First-principles data

C₄Ge₃Si₅ (space group Pm), (100) biaxial strain, ε = +1.2% by r²SCAN → lattice constant a 4.822 Å, lattice constant b 3.036 Å, lattice constant c 11.31 Å, density 4.076 g/cm³, mean distance to the nearest neighbour 1.942 Å, shortest distance from Si to its first shell of neighbours 1.848 Å
Al₃Ga₂N₇Sc₂ (space group Cm) by GGA-PBEsol → formation energy -1.17 eV per atom
BiCuInZr (space group P4/nmm), (001) biaxial strain, ε = -2% by MACE-MPA-0 (machine-learned potential) → volume 21.2 Å³ per atom
diamond (C) by Tersoff (force field) → bulk modulus 446 GPa; vs experiment: bulk modulus = 442 GPa (diamond, isothermal)
MgS₆Se₂Zn₇ (space group P3m1) by GGA-PBEsol → volume 20.4 Å³ per atom
WAsBr, sheet, -1% biaxial strain in its plane by r²SCAN → density of states within about 0.2 eV of the Fermi level 0.192 states/eV per atom
Mo₂O₈Zr (space group C2/c), (010) biaxial strain, ε = +3% by vdW-DF-cx → energy relative to the unstrained cell 13.44 meV/atom, mean in-plane stress, positive in tension 5.440 GPa
Ag3Cu3Sn2 (space group Pmm2) by GGA-PBEsol → volume 16.1 Å³ per atom
SrCaTiO4 (space group I4mm) by LDA → hole mass (harmonic mean over directions) 1.408 m_e
P₃TaZr₂ (space group I4/mmm) by PET-OMat-S (machine-learned potential) → shear modulus (Hill average) 70.37 GPa, Young's modulus (Hill average) 182.2 GPa, elastic constant C11 233.7 GPa, elastic constant C12 156.0 GPa, elastic constant C13 50.17 GPa, elastic constant C33 348.9 GPa
SSeZr (space group P3m1) by optB88-vdW → bulk modulus 38 GPa
Ge₇Sn (space group P3m1) by GFN1-xTB (tight binding) → volume 25.2 Å³ per atom
C₂MnO₆ (space group P2₁/c), moments aligned ferromagnetically by revTPSS → largest spin moment on one atom 2.860 μB
S₄Se₂Zr₃ (space group P-1) by GW (G0W0 from PBE) → calculated smallest direct gap 1.931 eV
ReSe₄Sn (space group P3m1), pressurized to 1.5 GPa by rev-vdW-DF2 → change in volume -3.808 %
WMo3S8 (space group P-6m2) by PBE+D3(BJ) → formation energy -0.99 eV per atom